DFT results

[DFT (r2SCAN)] (011̄2)-oriented PdSr₄O₆ surface (R3̄c, rhombohedral), top layer half a plane of Sr, then O, from the bulk band edges: ionization energy = 2.2 eV